Simulation summary

crystal  symmetry  system  theory  remark  result
monoclinic hafnium oxide  P21/c  S–H defect pair (S_O–H_i), charge 0, spin 1/2, on the O site with 3 Hf at a mean 2.08 Å, about C1 symmetry, nucleus: Hf with 6 O at 2.05 to 2.26 Å, 1 H at 2.36 Å and 1 S at 2.57 Å, 2.36 Å from the atom with the most spin  PBEsol on HSE06 geometries  this charge is never the stable one  ∫(ρ↑ − ρ↓) dV over the atom's Voronoi cell 0.002 electrons
amorphous In-Zn oxide (In:Zn = 2:1)  -  O atom (bonded to 3 In and 1 Zn; 3.77 Å from the defect) at an O vacancy holding one H (charge -1; as H on metal; the missing O was bonded to 2 In and 1 Zn; nearest metals In at 1.4 Å, In at 2.0 Å, Zn at 3.1 Å, Zn at 3.2 Å and In at 3.7 Å)  r2SCAN  not checked against measurements; a learned potential made the glass; metals trap two of the electrons, and in HSE06 such forms are almost never as stable as charge +1; includes a lasting rearrangement of the glass; without the cell's charged background, about 0.2 eV higher per unit of positive charge; with the core hole its sign may differ  O 1s binding energy shift in the initial-state approximation, relative to the O mean in the pristine film 0.16 eV; initial-state O 1s core-level binding energy shift relative to the same atom in the defect-free structure -0.01 eV
clean GaN(10-10) surface  -  Pt atom (bonded to 4 C, and to N of the surface) of intact adsorbed Pt(MeCp)Me3, surface coverage 1.01 nm⁻²  r2SCAN on r2SCAN+rVV10 geometries  partly dissociated, with a bond stretched by over 18%; at best metastable, as a reacted form is lower  atoms-in-molecules (AIM) charge on Pt in the ground state 0.59 e; final-state partial charge on Pt from Bader analysis, including the charge of the core hole 0.56 e; ΔN_Bader of the adsorbate (core-hole state minus ground state, overestimates charge transfer) 0.34
reaction CoCp(CO)2(g) + Si2H6(g) → CoSi2(s) + CpH(g) + 2 CO(g) + 5/2 H2(g)  -  -  RPBE//rev-vdW-DF2  this method missed its lab check, putting depositions too far uphill  electronic energy of reaction 0.11 eV; Gibbs reaction energy at 200 °C, all gases at 1 bar each -2.01 eV; Gibbs reaction energy at 300 °C, all gases at 1 bar each -2.42 eV; Gibbs reaction energy at 400 °C, all gases at 1 bar each -2.83 eV
Si(OH)2F–OSiH3 + H2O (aqueous Si–O cleavage, SiO2 cluster model)  -  4 additional explicit water molecules, pure water, associative mechanism  LC-ωPBE-D3(BJ)/SMD//B3LYP-D4  this method missed its lab check; in ωB97M-V/SMD it lies below a neighboring minimum, so is no barrier from that side  Gibbs free energy of the second transition state (H transfer) relative to the separated reactants at 25 °C 40.0 kJ/mol
the reaction Co(CO)3(NO)* → Co(CO)3* + NO* on Co/Si-terminated CoSi(100) precovered with 3.4 CO per nm²  -  1.17 nm² cell  rev-vdW-DF2  this method missed its lab check on clean surfaces' barriers; an adsorbed state may be short-lived; it may split as it lands; the barrier may be too high, as the path starts above the reactants' lowest state  activation energy (E_a) relative to the adsorbed reactant state 0.52 eV
near-interface Si vacancy in SiO2/Si0.75Ge0.25(110) with the Si0.75Ge0.25 strained to match Si  -  0.8 Å deep in Si0.75Ge0.25 from interface 2, site coordinated by 1 O and 3 Si  HSE06  one site in one model; shallow levels aren't counted; includes a wider rearrangement of the stack  defect charge q stable over the whole Si0.75Ge0.25 bandgap 0.00 e
the aqueous oxidation of the Si-H bond of Si(OSiH3)2(SiH3)-H (a cluster model of silicon's native oxide) by H2O2 with HF  -  3 further explicit waters, etchant at 1 mol/L, its parts already together, multistep oxidation  ωB97M-V/SMD//B3LYP-D4  this method missed its lab check; the change with temperature is unreliable  activation free energy at 80 °C (largest rise from the reactants or any earlier minimum) 140.8 kJ/mol; log10(k_Eyring/s⁻¹) per bond at 80 °C with 1 mol/L pre-associated etchant -8.0
HfZrO4  Pc  Ta on Hf's site next to Y on Zr's site, polar orthorhombic phase, Hf and Zr in alternate (001) planes, charge -1, spin 1/2, about C1 symmetry, nucleus: Hf with 7 O at 2.05 to 2.28 Å, 3.79 Å from the atom with the most spin  PBEsol on HSE06 geometries  -  ∫(ρ↑ − ρ↓) dV over the atom's Voronoi cell 0.005 electrons
the aqueous cleavage of the Si-O bond of Si(OSiH3)F2-OSiH3 (a cluster model of SiO2) by acetic acid  -  3 further explicit waters, etchant at 1 mol/L, associative path  LC-ωPBE-D3(BJ)/SMD//B3LYP-D4  this method missed its lab check  free energy ΔG of the reaction intermediate referenced to infinitely separated reactants (adduct, 25 °C) 42.4 kJ/mol
interstitial H near the interface of orthorhombic HfO2(100) on amorphous SiO2  -  1.0 Å into the amorphous SiO2 from interface 2, bonded to 1 O at charge +1, bonded to 1 Hf + 1 Si at charge -1  r2SCAN  one site in one model; the same calculation in HSE06 missed its lab check  ε(+1/-1) − E_VBM (orthorhombic HfO2) 3.69 eV
NbN (niobium nitride)  P-6m2  F_i migration, along [001], the fastest diffusion direction  PBEsol + harmonic transition-state theory on rescaled r2SCAN geometries and vibrations  not checked against measurements  log₁₀[D(100 °C)/(m² s⁻¹)] -41.3; log₁₀[D(400 °C)/(m² s⁻¹)] -25.6; log₁₀[D(800 °C)/(m² s⁻¹)] -18.3; Arrhenius activation energy E_a of diffusion at 400 °C 2.61 eV; base-10 logarithm of the Arrhenius prefactor for diffusion in m²/s at 400 °C -6.0
ZnO  P63mc  wurtzite structure, in hydrostatic tension  HSE06 on r2SCAN geometries  not checked against measurements  estimated theoretical hydrostatic tensile strength σ_th (stress at the r2SCAN peak strain) 21.7 GPa
RuAl (ruthenium aluminide)  Pm-3m  Be diffusing by the vacancy mechanism, on the Al sublattice, in a pair with one Al vacancy  r2SCAN  in the lowest pair an atom of Ru has filled the Al vacancy and left its own site empty  QTAIM charge of Be in the ground-state configuration 1.49 e; μ(Be) in the lowest-energy state 0 μ_B; relaxation volume in the lowest-energy state -5.2 Å³; minimum Be-Ru distance in the ground state 2.45 Å; minimum Be-Al distance in the ground state 2.92 Å
wurtzite AlN  P63mc  Hf on Al's site next to a vacancy of Al, charge 0, spin 1, about Cs symmetry, nucleus: N with 3 Al at 1.87 to 1.89 Å, with the most spin, mean of 2 alike  HSE06  -  a_iso(¹⁴N) 14.4 MHz; ¹⁴N anisotropic hyperfine constant b (A∥ = a + 2b) 18.9 MHz; ¹⁴N nuclear quadrupole coupling constant 5.58 MHz; electric field gradient asymmetry parameter 0.02; ∫(ρ↑ − ρ↓) dV over the atom's Voronoi cell 0.842 electrons; net s-electron spin within the atom's projector augmented-wave sphere 0.021 electrons
diamond-cubic germanium  Fd-3m  interstitial P (P_i), net charge -1 e  HSE06  rough, as its electronic state depends on the k-points  P–Ge interatomic distance (2 closest Ge neighbours) 2.22 Å; 3rd to 4th shortest P–Ge interatomic distance 2.74 Å; phosphorus–germanium separation for the 5th to 6th closest neighbouring germanium atoms 2.97 Å
gaseous OsO3F2  -  name: difluorotrioxoosmium  ωB97M-V//ωB97X-D3(BJ)  not checked against measurements; unsure, as CCSD(T) disagrees; the double hybrid and the other functionals disagree  negative-ion vertical detachment energy 4.56 eV
Al(CH3)3Cl* + NiCl* → Al(CH3)2Cl* + Ni(CH3)Cl* step on the (10-11) surface of Ni2Al3 with Al termination  -  -  optB88-vdW//rev-vdW-DF2  this method puts whole depositions too far uphill  surface reaction energy ΔE, each adsorbate in its own cell -0.42 eV
a-GaZnO (Ga:Zn = 1:5)  -  Zn atom (bonded to 3 O and 1 H; to 4 O without the defect; 1.76 Å from the defect) at an O vacancy holding one H (charge +1; as H on metal; the missing O was bonded to 1 Ga and 3 Zn; nearest metals Ga at 1.8 Å, Zn at 2.1 Å, Zn at 2.6 Å, Zn at 2.8 Å and Ga at 3.2 Å)  HSE06 on r2SCAN geometries  such values missed their lab check; a learned potential made the glass  C_Q(⁶⁷Zn) 24.5 MHz
gas-phase dissociative ionization e⁻ + Co(C2Me2)(CO)2(NO) → Co(CO)2(NO) + MeC≡CMe⁺ + 2 e⁻  -  C2Me2: 2-butyne  B2GP-PLYP-D3(BJ)//ωB97X-D3(BJ)  not checked against measurements  0 K thermochemical threshold energy 10.50 eV
second transition state in the aqueous cleavage of the Si-O bond of Si(CH3)2(OH)-OSi(OH)3 (a cluster model of a low-k organosilicate) by two HF  -  3 further explicit waters, etchant at 1 mol/L, its parts already together, associative path; at this point: Si-O breaks and 2 H transfers  ωB97M-V/SMD//B3LYP-D4  -  Wiberg index of the scissile Si–O bond to the leaving group 0.36; partial charge on the central Si from IAO population analysis 1.72 e; leaving-oxygen IAO charge -0.94 e
2nd intermediate in Ge-Si cleavage with NH2O⁻(aq) as the etching species and the Ge(OH)3-SiH3 cluster standing in for SiGe  -  3 further explicit waters, etchant at 1 mol/L, associative path; at this point: with the bond broken and a new group on the center  B3LYP-D4/C-PCM  -  internuclear distance of the scissile Ge–Si bond to the leaving group 4.191 Å
InGaZnO4 (IGZO)  P2/m  W–vacancy defect pair (W_In–V_Ga), cation-ordered structure, In site coordinated by 6 O, average distance 2.19 Å, total magnetic moment 2 μB for q = +2 and 1 μB for q = +1  r2SCAN + one-dimensional multiphonon theory with HSE06 coupling  one charge would lose its carrier to a band; other routes probably dominate; such values missed their lab check badly, and real capture can be far faster  electron capture cross-section σ_n at 300 K via direct multiphonon emission, defect charge q = +2 before capture 7e-24 cm²
GeO2/Ge(001) interface  -  O atom (bonded to 1 H at 0.96 Å and 1 Ge at 1.74 Å with an angle of 117°; bonded to the added H; 1.9 Å into the amorphous GeO2 from the interface) at interstitial H (charge 0; spin moment 1 μB; 2.4 Å into the amorphous GeO2 from the interface) in a stack  r2SCAN ΔSCF on HSE06 geometries  atoms' shifts narrowly missed their lab check; one small model of the interface; the mean of any spin-split line; the H stays a proton, with its electrons on the stack's own atoms  core-level shift (CLS) of O 1s from its mean binding energy inside the pristine (defect-free) amorphous GeO2 0.58 eV
a-InGaO (In:Ga = 2:1)  -  O atom (bonded to 4 In; 3.57 Å from the defect) at interstitial H (charge +1; as a hydroxyl; nearest metals In at 2.5 Å, Ga at 2.6 Å, In at 2.6 Å, Ga at 2.8 Å and In at 2.8 Å)  r2SCAN  not checked against measurements; a learned potential made the glass; without the cell's charged background, about 0.2 eV higher per unit of positive charge; with the core hole its sign may differ  O 1s binding energy shift in the initial-state approximation, relative to the O mean in the pristine film 0.47 eV; initial-state O 1s core-level binding energy shift relative to the same atom in the defect-free structure 0.06 eV
reaction Ru(CH2CHCHCH2)(PhEt)* → Ru(CH2CHCHCH)(PhEt)* + H* on Ru(0001) precovered with 7.5 O per nm²  -  1.59 nm² cell, PhEt: ethylbenzene  optB88-vdW//rev-vdW-DF2  the same calculation in rev-vdW-DF2 missed its lab check on clean surfaces' barriers; an adsorbate's ring lies on the surface, and has nearly left its metal; an adsorbed state may be short-lived; the barrier may be far too high, as the path may not begin at the reactant's lowest pose  activation energy (E_a) relative to the adsorbed reactant state 0.89 eV
SiH2I2* → SiH2I* + I* step on Si-terminated t-MoSi2(112) at a (CH3)3CN precoverage of 2.4 nm⁻²  -  supercell area of 1.65 nm²  optB88-vdW//rev-vdW-DF2  the same calculation in rev-vdW-DF2 missed its lab check on clean surfaces' barriers  activation energy (E_a) relative to the adsorbed reactant state 0.53 eV; transition-state energy relative to the separately adsorbed products 1.55 eV
NaCl-type ZnO with 4.17% Na and 4.17% Al substitution on the cation sublattice  -  zero pressure, one Zn44Na2Al2O48 SQS  HSE06 on r2SCAN+rVV10 geometries  not checked against measurements  valence-band-edge shift from the wurtzite phase, referenced to the anions 0.03 eV; ΔE_c relative to wurtzite (anion-aligned) 0.28 eV
reaction Ir(CH2CHCHCH2)(Cp)* + O* → Ir(cyclo[CCHCHCHCH])(CH2CHCHCH2)* + OH* on Ir(100)  -  -  rev-vdW-DF2  this method puts whole depositions too far uphill; an adsorbate's ring lies on the surface, and has nearly left its metal  surface reaction energy ΔE, each adsorbate in its own cell -4.28 eV
reaction SiHCl3* → SiCl3* + H* on Si-terminated C54-TiSi2(111) precovered with 3.9 (Cp) per nm²  -  supercell area of 1.82 nm²  rev-vdW-DF2  this method missed its lab check on clean surfaces' barriers; the layer has a lower arrangement that the search missed; DFT didn't follow the whole path; the saddle is mainly another motion than the bond's breaking  activation energy (E_a) relative to the adsorbed reactant state 1.76 eV; saddle-point energy with respect to the gaseous reactant 1.38 eV
(101)-oriented alpha-cristobalite SiO2 with 4.9 Q3 Si-OH surface sites per nm²  -  band of the O-H stretch of hydrogen-bonded OH bonded to Si (the lower in wavenumber of 2 such; one mode per cell) at the reacting site after the step O-SiMe3* + SiH2(NEt2)2 → O-SiH2(NEt2)* + SiMe3(NEt2) (earlier: SiMe3(NMe2) binds at O-H and loses NMe2 as HNMe2), 1.6 nm² surface cell  rev-vdW-DF2  not checked against measurements; the product may have lower forms  IR intensity per cell with the field normal to the surface 670 km/mol
Ga3AlP4  P-43m  substitutional Fe impurity at the Al site (Fe_Al), ordered alloy, at the chemical-potential limit that minimizes the defect formation energy, μ_Fe = -0.09 eV and μ_Al = -0.69 eV referenced to the elements  r2SCAN with HSE06 band edges  the defect may not keep this charge in a larger cell; an unsure finite-size correction; not checked against measurements  E_f(q = -3, E_F = E_VBM) 7.61 eV